Crystal  Case  Functional  Remark  Result
Al(N(CH3)2)2(acac) adsorbed on Al/Co-terminated CoAl(110)  acac: acetylacetonate  rev-vdW-DF2  -  vibrational zero-point energy change accompanying adsorption 0.01 eV; q_ads (Bader) -1.43 e; ΔΦ (after minus before adsorption) at one adsorbate per 1.6 nm² -0.82 eV; highest unscaled harmonic adsorbate frequency ω_max 3022 1/cm
AlCl3 adsorbate on the Al/Sc-terminated Al3Sc(111) facet  -  rev-vdW-DF2  -  vibrational zero-point energy change accompanying adsorption 0 eV; q_ads (Bader) -1.03 e; ΔΦ (after minus before adsorption) at one adsorbate per 1.16 nm² 0.63 eV; highest unscaled harmonic adsorbate frequency ω_max 495 1/cm
Al(CH3CH(CH2)CH3)2I/Al3Ta(110) (Al-terminated)  -  rev-vdW-DF2  some starts fell apart, so it may be short-lived  vibrational zero-point energy change accompanying adsorption 0 eV; q_ads (Bader) -0.77 e; ΔΦ (after minus before adsorption) at one adsorbate per 1.86 nm² -0.04 eV; highest unscaled harmonic adsorbate frequency ω_max 3001 1/cm
fluorine adatom on the (321) surface of molybdenum  -  rev-vdW-DF2  -  vibrational zero-point energy change accompanying adsorption 0.05 eV; q_ads (Bader) -0.71 e; ΔΦ (after minus before adsorption) at one adsorbate per 1.11 nm² 0.17 eV; highest unscaled harmonic adsorbate frequency ω_max 412 1/cm
HMe-amd adsorbed on Si-terminated NiSi2(111)  HMe-amd: N,N'-dimethylacetamidine  rev-vdW-DF2  -  vibrational zero-point energy change accompanying adsorption 0.07 eV; q_ads (Bader) -0.10 e; ΔΦ (after minus before adsorption) at one adsorbate per 1.15 nm² -1.67 eV; highest unscaled harmonic adsorbate frequency ω_max 3075 1/cm
SiO adsorbed on Rh(211)  -  rev-vdW-DF2  -  vibrational zero-point energy change accompanying adsorption 0.05 eV; q_ads (Bader) 0.24 e; ΔΦ (after minus before adsorption) at one adsorbate per 1.07 nm² 0.27 eV; highest unscaled harmonic adsorbate frequency ω_max 889 1/cm
SiH2I2/t-WSi2(112) (Si-terminated)  -  rev-vdW-DF2  -  vibrational zero-point energy change accompanying adsorption 0.01 eV; q_ads (Bader) 0.06 e; ΔΦ (after minus before adsorption) at one adsorbate per 1.24 nm² -0.44 eV; highest unscaled harmonic adsorbate frequency ω_max 2188 1/cm
SiI3CH2CHCH2 adsorbed on Ni-terminated δ-Ni2Si(100) (axes b < a < c)  -  rev-vdW-DF2  some starts fell apart, so it may be short-lived  vibrational zero-point energy change accompanying adsorption 0.01 eV; q_ads (Bader) -0.07 e; ΔΦ (after minus before adsorption) at one adsorbate per 1.05 nm² -0.74 eV; highest unscaled harmonic adsorbate frequency ω_max 3086 1/cm
CH3CH(CH3)CH3 adsorbed on N-terminated ε-TaN(10-11)  -  rev-vdW-DF2  -  vibrational zero-point energy change accompanying adsorption 0.01 eV; q_ads (Bader) -0.04 e; ΔΦ (after minus before adsorption) at one adsorbate per 1.12 nm² -0.41 eV; highest unscaled harmonic adsorbate frequency ω_max 3007 1/cm
SiH2Cl2 adsorbate on Mo5Si3(110), Si-terminated  -  rev-vdW-DF2  -  vibrational zero-point energy change accompanying adsorption -0.03 eV; q_ads (Bader) -0.46 e; ΔΦ (after minus before adsorption) at one adsorbate per 1.01 nm² 0.21 eV; highest unscaled harmonic adsorbate frequency ω_max 1613 1/cm
cyclo[C(CH2CH3)CH2CH2CH2CH] adsorbed on Al/Ni-terminated NiAl(110)  -  rev-vdW-DF2  -  vibrational zero-point energy change accompanying adsorption -0.01 eV; q_ads (Bader) -0.07 e; ΔΦ (after minus before adsorption) at one adsorbate per 0.94 nm² -0.59 eV; highest unscaled harmonic adsorbate frequency ω_max 3083 1/cm
SiI3N(C(CH3)(NCH(CH3)2))(CH(CH3)2)/CoSi(100) (Co/Si-terminated)  -  rev-vdW-DF2  an adsorbate has partly split; a lower, chelated state may have been missed  vibrational zero-point energy change accompanying adsorption -0.05 eV; q_ads (Bader) -0.43 e; ΔΦ (after minus before adsorption) at one adsorbate per 1.56 nm² -0.41 eV; highest unscaled harmonic adsorbate frequency ω_max 3057 1/cm
C2H2 adsorbed on Si-terminated IrSi(011) (axes b < a < c)  -  rev-vdW-DF2  -  vibrational zero-point energy change accompanying adsorption 0.12 eV; q_ads (Bader) -1.34 e; ΔΦ (after minus before adsorption) at one adsorbate per 1.57 nm² -0.12 eV; highest unscaled harmonic adsorbate frequency ω_max 3005 1/cm
CH3C(CH2)OH on Cu(111)  -  rev-vdW-DF2  -  vibrational zero-point energy change accompanying adsorption 0.01 eV; q_ads (Bader) 0.08 e; ΔΦ (after minus before adsorption) at one adsorbate per 0.9 nm² -0.77 eV; highest unscaled harmonic adsorbate frequency ω_max 3472 1/cm
SiO adsorbate on RuAl(100), Al-terminated  -  rev-vdW-DF2  -  vibrational zero-point energy change accompanying adsorption 0.04 eV; q_ads (Bader) -1.94 e; ΔΦ (after minus before adsorption) at one adsorbate per 1.07 nm² 0.61 eV; highest unscaled harmonic adsorbate frequency ω_max 582 1/cm
Ti(C6H6)2 adsorbate on the Si termination of TiSi(210) (axis convention b < c < a)  -  rev-vdW-DF2  -  vibrational zero-point energy change accompanying adsorption 0.02 eV; q_ads (Bader) 0.05 e; ΔΦ (after minus before adsorption) at one adsorbate per 1.95 nm² -0.94 eV; highest unscaled harmonic adsorbate frequency ω_max 3128 1/cm
Al(CH3)2Cp adsorbed on Al/Ir-terminated IrAl(110)  -  rev-vdW-DF2  -  vibrational zero-point energy change accompanying adsorption 0.04 eV; q_ads (Bader) 0.03 e; ΔΦ (after minus before adsorption) at one adsorbate per 1.02 nm² -0.96 eV; highest unscaled harmonic adsorbate frequency ω_max 3067 1/cm
C2H2 adsorbed on the (010) surface of ScSi with mixed Sc/Si termination (lattice parameters c < a < b)  -  rev-vdW-DF2  the program warned about an electronic state  vibrational zero-point energy change accompanying adsorption 0.06 eV; q_ads (Bader) -2.12 e; ΔΦ (after minus before adsorption) at one adsorbate per 1.16 nm² 0.08 eV; highest unscaled harmonic adsorbate frequency ω_max 2979 1/cm
Rh(C2H4)2Cp adsorbed on Si-terminated MnP-type RhSi(011) (axes b < a < c)  -  rev-vdW-DF2  -  vibrational zero-point energy change accompanying adsorption 0.04 eV; q_ads (Bader) 0.24 e; ΔΦ (after minus before adsorption) at one adsorbate per 1.58 nm² -1.18 eV; highest unscaled harmonic adsorbate frequency ω_max 3156 1/cm
CH3NC(CH3)NCH2 adsorbed on Ni(111)  -  rev-vdW-DF2  -  vibrational zero-point energy change accompanying adsorption 0.04 eV; q_ads (Bader) -0.51 e; ΔΦ (after minus before adsorption) at one adsorbate per 0.85 nm² -1.53 eV; highest unscaled harmonic adsorbate frequency ω_max 3070 1/cm
Si-terminated MoSi2(10-11) slab (hexagonal bulk structure) with MoOI2 adsorbed  -  rev-vdW-DF2  -  vibrational zero-point energy change accompanying adsorption 0.04 eV; q_ads (Bader) -1.27 e; ΔΦ (after minus before adsorption) at one adsorbate per 1.07 nm² 0.18 eV; highest unscaled harmonic adsorbate frequency ω_max 610 1/cm
CH3CCH adsorbed on Si-terminated TaSi2(10-12)  -  rev-vdW-DF2  -  vibrational zero-point energy change accompanying adsorption 0.08 eV; q_ads (Bader) -1.55 e; ΔΦ (after minus before adsorption) at one adsorbate per 1.53 nm² -0.29 eV; highest unscaled harmonic adsorbate frequency ω_max 3002 1/cm
Si2H6 adsorbate on NbSi2(10-12), Si-terminated  -  rev-vdW-DF2  some starts fell apart, so it may be short-lived  vibrational zero-point energy change accompanying adsorption -0.03 eV; q_ads (Bader) -0.51 e; ΔΦ (after minus before adsorption) at one adsorbate per 1.53 nm² -0.12 eV; highest unscaled harmonic adsorbate frequency ω_max 2152 1/cm
MoOCl2 adsorbed on Mo/N-terminated β-Mo2N(001)  -  rev-vdW-DF2  some starts fell apart, so it may be short-lived  vibrational zero-point energy change accompanying adsorption 0.04 eV; q_ads (Bader) -1.11 e; ΔΦ (after minus before adsorption) at one adsorbate per 1.08 nm² 0.47 eV; highest unscaled harmonic adsorbate frequency ω_max 708 1/cm